DFT results

At the LAK on r2SCAN geometries level, an O atom (bonded to 2 In and 2 Zn; 1.93 Å from the defect) at interstitial H (charge +1; as a hydroxyl; nearest metals Zn at 2.3 Å, Zn at 2.5 Å, In at 2.7 Å, In at 2.7 Å and In at 2.7 Å) in non-crystalline In-Zn oxide of metal composition In:Zn = 1:2 (remark: such values missed their lab check; a learned potential made the glass) shows an electric quadrupole coupling constant C_Q of the O-17 nucleus of 2.00 MHz.
At the HSE06 on r2SCAN geometries level, an O atom (bonded to 3 In and 1 Zn; 2.79 Å from the defect) at interstitial H (charge -1; as a hydroxyl; nearest metals Zn at 2.5 Å, In at 2.7 Å, In at 2.9 Å, In at 2.9 Å and In at 3.1 Å) in non-crystalline In-Zn oxide of metal composition In:Zn = 5:1 (remark: such values missed their lab check; a learned potential made the glass; it may ionize in a larger cell; metals trap two of the electrons, and in HSE06 such forms are almost never as stable as charge +1; includes a lasting rearrangement of the glass) shows an electric quadrupole coupling constant C_Q of the O-17 nucleus of 3.27 MHz.
At the DFT-r2SCAN level, an O atom (neighbours Zn at 1.98 Å (which has 4 O), In at 2.05 Å (4 O), In at 2.22 Å (6 O); 2.28 Å from the defect) at an O vacancy (charge +2; the missing O was bonded to 3 In and 1 Zn; nearest metals Zn at 2.1 Å, In at 2.2 Å, In at 2.4 Å, In at 2.6 Å and In at 3.5 Å) in a-In–Ga–Zn–O with cation ratio In:Ga:Zn = 2:1:3 (remark: such values missed their lab check; a learned potential made the glass; includes a lasting rearrangement of the glass) shows an electric quadrupole coupling constant C_Q of the O-17 nucleus of 3.25 MHz and a quadrupolar asymmetry of 0.42.
According to HSE06 on r2SCAN geometries, an O atom (bonded to 2 Ga and 1 Zn; 2.95 Å from the defect) at an O vacancy (charge +2; the missing O was bonded to 2 Ga and 1 Zn; nearest metals Zn at 2.6 Å, Zn at 3.0 Å, Ga at 3.1 Å, Ga at 3.2 Å and Ga at 3.6 Å) in non-crystalline Ga-Zn oxide of metal composition Ga:Zn = 2:1 (remark: such values missed their lab check; a learned potential made the glass) has an electric quadrupole coupling constant C_Q of the O-17 nucleus of -6.30 MHz.
According to HSE06 on r2SCAN geometries, an O atom (bonded to 1 In and 3 Ga; 2.75 Å from the defect) at interstitial H (charge -1; as H on metal; nearest metals Ga at 1.5 Å, Ga at 2.7 Å, Ga at 2.8 Å, Ga at 2.9 Å and Ga at 3.1 Å) in non-crystalline In-Ga oxide of metal composition In:Ga = 1:5 (remark: such values missed their lab check; a learned potential made the glass; usually not the lowest form at this charge) has an electric quadrupole coupling constant C_Q of the O-17 nucleus of 3.00 MHz.
At the HSE06 on r2SCAN geometries level, an O atom (bonded to 2 In and 1 Ga; 3.70 Å from the defect) at an O vacancy (charge +2; the missing O was bonded to 2 In, 1 Ga and 1 Zn; nearest metals In at 2.3 Å, In at 2.3 Å, Ga at 2.3 Å, Zn at 2.4 Å and Ga at 3.6 Å) in a-In–Ga–Zn–O with cation ratio In:Ga:Zn = 3:2:1 (remark: such values missed their lab check; a learned potential made the glass; includes a lasting rearrangement of the glass) shows an electric quadrupole coupling constant C_Q of the O-17 nucleus of 3.43 MHz.
At the DFT-r2SCAN level, an O atom (bonded to 3 Ga; 2.35 Å from the defect) at an O vacancy (charge 0; the missing O was bonded to 2 Ga; nearest metals Ga at 1.6 Å, Ga at 1.7 Å, Ga at 2.6 Å, In at 3.3 Å and In at 3.5 Å) in non-crystalline In-Ga oxide of metal composition In:Ga = 1:2 (remark: such values missed their lab check; a learned potential made the glass) shows an electric quadrupole coupling constant C_Q of the O-17 nucleus of 4.21 MHz and a quadrupolar asymmetry of 0.57.
According to DFT-r2SCAN, an O atom (bonded to 1 In, 2 Ga and 1 Zn at 1.91 to 2.16 Å) in a-In–Ga–Zn–O with cation ratio In:Ga:Zn = 1:4:1 (defect-free, quenched sample 6) (remark: such values missed their lab check; a learned potential made the glass) has an electric quadrupole coupling constant C_Q of the O-17 nucleus of -1.55 MHz and a quadrupolar asymmetry of 0.23.
At the HSE06 on r2SCAN geometries level, an O atom (bonded to 2 Ga and 1 Zn; to 2 Ga and 2 Zn without the defect; 3.40 Å from the defect) at interstitial H (charge -1; as H on metal; nearest metals Zn at 1.6 Å, Zn at 2.2 Å, Zn at 2.4 Å, Zn at 2.8 Å and Ga at 2.8 Å) in non-crystalline Ga-Zn oxide of metal composition Ga:Zn = 1:1 (remark: such values missed their lab check; a learned potential made the glass; usually not the lowest form at this charge; includes a lasting rearrangement of the glass) shows an electric quadrupole coupling constant C_Q of the O-17 nucleus of 4.59 MHz.
At the LAK on r2SCAN geometries level, an O atom (bonded to 1 In and 2 Ga; to 1 In, 1 Ga and 1 Zn without the defect; 3.20 Å from the defect) at interstitial H (charge +1; as a hydroxyl; nearest metals Ga at 2.5 Å, In at 2.6 Å, Zn at 2.7 Å, In at 2.8 Å and Ga at 2.8 Å) in a-In–Ga–Zn–O with cation ratio In:Ga:Zn = 2:3:1 (remark: such values missed their lab check; a learned potential made the glass) shows an electric quadrupole coupling constant C_Q of the O-17 nucleus of 3.42 MHz.
According to DFT-r2SCAN, an O atom (bonded to 4 In at 2.10 to 2.27 Å) in non-crystalline In-Ga oxide of metal composition In:Ga = 2:1 (defect-free, quenched sample 8) (remark: such values missed their lab check; a learned potential made the glass) has an electric quadrupole coupling constant C_Q of the O-17 nucleus of -1.73 MHz and a quadrupolar asymmetry of 0.77.
According to HSE06 on r2SCAN geometries, an O atom (bonded to 1 In and 3 Zn; 3.43 Å from the defect) at an O vacancy holding one H (charge +1; as H on metal; the missing O was bonded to 2 In and 1 Zn; nearest metals Zn at 2.0 Å, In at 2.1 Å, In at 2.5 Å, Zn at 2.8 Å and Zn at 3.2 Å) in non-crystalline In-Zn oxide of metal composition In:Zn = 1:5 (remark: such values missed their lab check; a learned potential made the glass) has an electric quadrupole coupling constant C_Q of the O-17 nucleus of -3.00 MHz.
According to HSE06 on r2SCAN geometries, an O atom (bonded to 3 Ga; to 3 Ga and 1 Zn without the defect; 2.89 Å from the defect) at an O vacancy (charge 0; the missing O was bonded to 3 Ga; nearest metals Ga at 1.6 Å, Ga at 1.7 Å, Ga at 2.1 Å, Zn at 2.8 Å and Ga at 3.0 Å) in non-crystalline Ga-Zn oxide of metal composition Ga:Zn = 5:1 (remark: such values missed their lab check; a learned potential made the glass) has an electric quadrupole coupling constant C_Q of the O-17 nucleus of 4.62 MHz.
According to LAK on r2SCAN geometries, an O atom (bonded to 1 In, 1 Ga and 2 Zn; 3.31 Å from the defect) at interstitial H (charge -1; as H on metal; nearest metals Zn at 1.7 Å, Ga at 1.9 Å, Zn at 2.4 Å, Ga at 2.5 Å and In at 3.4 Å) in a-In–Ga–Zn–O with cation ratio In:Ga:Zn = 1:2:1 (remark: such values missed their lab check; a learned potential made the glass; usually not the lowest form at this charge) has an electric quadrupole coupling constant C_Q of the O-17 nucleus of -4.13 MHz.
At the DFT-r2SCAN level, an O atom (neighbours Ga at 1.78 Å (which has 4 O), Zn at 1.96 Å (3 O), In at 2.12 Å (5 O); 2.52 Å from the defect) at an O vacancy with one H 2.4 Å away (charge -1; as H on metal; the missing O was bonded to 2 In, 1 Ga and 1 Zn; the metals nearest to the vacant site are In at 1.7 Å, Ga at 1.9 Å, Zn at 2.3 Å, In at 2.6 Å and Zn at 3.4 Å) in a-In–Ga–Zn–O with cation ratio In:Ga:Zn = 1:3:6 (remark: such values missed their lab check; a learned potential made the glass; it may ionize in a larger cell; metals trap two of the electrons, and in HSE06 such forms are almost never as stable as charge +1) shows an electric quadrupole coupling constant C_Q of the O-17 nucleus of 4.99 MHz and a quadrupolar asymmetry of 0.67.
At the HSE06 on r2SCAN geometries level, an O atom (bonded to 1 In and 2 Ga; 2.35 Å from the defect) at an O vacancy holding two H (charge +2; as one H on metal and a hydroxyl; the missing O was bonded to 2 In and 2 Ga; nearest metals Ga at 1.8 Å, In at 2.4 Å, Ga at 2.4 Å, In at 2.4 Å and Ga at 3.4 Å) in non-crystalline In-Ga oxide of metal composition In:Ga = 3:1 (remark: such values missed their lab check; a learned potential made the glass; the sign means little, as η is near 1) shows an electric quadrupole coupling constant C_Q of the O-17 nucleus of -6.05 MHz.
According to HSE06 on r2SCAN geometries, an O atom (bonded to 3 In and 1 Ga; 2.88 Å from the defect) at an O vacancy with one H 3.2 Å away (charge -1; as H on metal; the missing O was bonded to 3 In and 1 Ga; the metals nearest to the vacant site are Ga at 1.7 Å, In at 1.8 Å, In at 2.5 Å, Ga at 3.6 Å and Ga at 3.7 Å) in non-crystalline In-Ga oxide of metal composition In:Ga = 1:1 (remark: such values missed their lab check; a learned potential made the glass; metals trap two of the electrons, and in HSE06 such forms are almost never as stable as charge +1) has an electric quadrupole coupling constant C_Q of the O-17 nucleus of 2.79 MHz.